Computed values

## decomposition of surface-bound Co(PF₃) to Co* and PF₃* on Si-terminated CoSi₂ (111)
rev-vdW-DF2 results
remark: this method puts whole depositions too far uphill
reaction energy (each species adsorbed separately): 0.54 eV

## amorphous InGaZnO_x (In/Ga/Zn molar ratio 1/2/1), O atom (bonded to 2 In, 1 Ga and 1 Zn at 1.99 to 2.20 Å), pristine structure from quench run 1
LAK on r2SCAN geometries results
remark: such values missed their lab check; a learned potential made the glass
quadrupole coupling C_Q of ¹⁷O: -2.35 MHz

## InGaZnO₄ in a low-density amorphous state at 5.24 g/cm³, O atom (of a hydroxyl; neighbours Zn at 2.20 Å (which has 4 O), In at 2.21 Å (5 O), In at 2.26 Å (5 O); H at 0.975 Å; 0.97 Å from the defect) at interstitial H (charge +1; as a hydroxyl; nearest metals Zn at 2.6 Å, In at 2.6 Å, In at 2.7 Å, Zn at 2.9 Å and Zn at 3.1 Å), broadening width 1 eV, energies corrected to reproduce the experimental peak in ZnO
LAK with a full core hole on r2SCAN geometries results
remark: not checked against measurements; a learned potential made the glass
peak cross-section of the O K-edge absorption (the only peak): 1.40 Mb

## Er-doped polar orthorhombic ZrO₂ (Pca2₁) with Er on 12.5% of cation sites and charge-compensating vacancies on 3.12% of O sites, 0 GPa, Zr₂₈Er₄O₆₂ quasirandom supercell, single configuration, single domain, 1-axis on the long axis, 3-axis on the polarization vector as defined from cubic fluorite
r2SCAN+rVV10 results
remark: not checked against measurements; a more distorted form of the stress-free polar phase is lower
elastic constant C11: 344 GPa
elastic constant C22: 365 GPa
elastic constant C33: 375 GPa
elastic constant C23: 132 GPa
elastic constant C13: 119 GPa
elastic constant C12: 146 GPa

## Si(100)-(2×1):Br with one Br on each dimer atom, etch step (*Si)2SiBr2 + Br(g) → (*Si)SiBr3 + *Si• (Br• breaking the Si-Si back bond; once the site has reacted with 1 Br2), 1.18 nm² supercell
RPBE//r2SCAN+rVV10 results
remark: not checked against measurements; includes the strain of a crowded layer; one ligand starts as a bridge to another atom; other bonds change too; without the halogen atom's spin-orbit coupling
reaction energy (from the separated reactants to the product): 0.05 eV

## glassy Ga₂O₃, Ga atom (bonded to 5 O; to 4 O without the defect; 3.61 Å from the defect) at interstitial H (charge -1; as a hydroxyl; nearest metals Ga at 2.4 Å, Ga at 2.4 Å, Ga at 2.8 Å, Ga at 3.0 Å and Ga at 3.3 Å)
r²SCAN results
remark: such values missed their lab check; a learned potential made the glass; metals trap two of the electrons, and in HSE06 such forms are almost never as stable as charge +1; includes a lasting rearrangement of the glass
quadrupole coupling C_Q of ⁷¹Ga: 12.5 MHz
field-gradient asymmetry η: 0.58

## gas-phase dissociative electron attachment e⁻ + SiMe2(NCO) → SiMe2⁻ + NCO
B2GP-PLYP-D3(BJ)//ωB97X-D3(BJ) results
remark: not checked against measurements
thermochemical threshold energy at 0 K: 3.85 eV

## the reaction CCHC(CHC)CHC* → CCHCCHC* + CHC* on Ni(111)
RPBE//rev-vdW-DF2 results
activation barrier from the adsorbed reactant: 1.29 eV

## wurtzite AlN(0001) capacitor with short-circuited Pt(111) electrodes, film thickness 10 cation planes, face-centered cubic platinum strained in-plane to match the film, atomically sharp interfaces, single-domain state
r2SCAN+rVV10 results
remark: not checked against measurements; an electrode reconstructed
out-of-plane polarization in the film's middle as a share of the bulk's: 100 %

## bare NiSi(010), in the setting Pnma, whose b is the shortest axis, S atom (bonded to 2 C, and to Si of the surface) of intact adsorbed thiophene, coverage 0.89 per nm²
PBEsol ΔSCF on r2SCAN+rVV10 geometries results
remark: its lab check passed, but had no case like this; the thin slab distorts; the surface is metastable, as it has a lower form
core-level S 2p3/2 binding energy (from the Fermi level, calibrated to one measured line): 163.65 eV

## otherwise hydrogen-covered (0001) face of 4H-SiC with bilayer steps, reaction CH3* + H* → CH2* + H2(g) (elimination from an adsorbed fragment; the group's H leaves with the other site's H, and its C atom bonds to that site) at an atom of a step's edge and a top atom bonded to it (C-CH3 and Si-H), 2.62 nm² supercell
r2SCAN+rVV10 results
remark: not checked against measurements
activation barrier: 3.47 eV
reverse barrier (from the adsorbed products): 1.16 eV

## transition state of the gas-phase abstraction Co(tmeda)Cl2 + SiH3 → Co(tmeda)Cl + SiH3Cl, triplet path; tmeda: tetramethylethylenediamine
ωB97X-D3(BJ) results
magnitude of the imaginary frequency: 170 cm-1
Co-Si distance (additional bond between the two reactants): 2.44 Å
Co-Si Mayer bond order (additional bond between the two reactants): 0.53
total Hirshfeld charge on the first reactant's atoms: -0.01 e
net spin population on the first reactant's atoms: 2.09

## α-gallium(III) nitride, Re atom occupying a Ga lattice site
G0W0@r2SCAN + r2SCAN relaxation energies results
remark: spin-orbit coupling matters here, and is left out; less sure for a partly filled d or f shell; the host's gap may be too narrow; a doubtful quasiparticle; not converged with the cell's size; not checked against measurements
transition level above valence band (+1/0): 3.13 eV

## gallium antimonide-I, Te atom occupying a Sb lattice site, charge state +1, free-carrier scattering neglected
HSE06 (partly with r2SCAN force constants) + T-matrix and Boltzmann transport results
remark: the same calculation in r2SCAN missed its lab check on dopants that give free carriers; the defect's scattering is probably a little low
lattice thermal conductivity at 300 K (1e17 defects/cm³): 40.8 W/(m K)
lattice thermal conductivity at 300 K (1e18 defects/cm³): 40.7 W/(m K)
lattice thermal conductivity at 300 K (1e19 defects/cm³): 40.3 W/(m K)
lattice thermal conductivity at 300 K (1e20 defects/cm³): 36.3 W/(m K)
lattice thermal conductivity at 300 K (1e21 defects/cm³): 21.6 W/(m K)

## reaction Ni(Cp)* + H* → Ni* + CpH* on Si-terminated NiSi2(111)
rev-vdW-DF2 results
remark: this method missed its lab check; the saddle is only one stage's, and another may be higher; DFT didn't follow the whole path
activation barrier from the separately adsorbed reactants: 1.34 eV

## Fe (iron) (space group Im3̄m), (110) cleavage, cleaved between atomic layers spaced 1.97 Å apart
PBEsol results
largest atomic magnetic moment (at a rigid opening of 1.4 Å): 2.44 μB
largest atomic magnetic moment (at a rigid opening of 1.9 Å): 2.45 μB
largest atomic magnetic moment (at a rigid opening of 2.6 Å): 2.45 μB
largest atomic magnetic moment (at a rigid opening of 3.6 Å): 2.44 μB
largest atomic magnetic moment (rigidly separated, far apart): 2.43 μB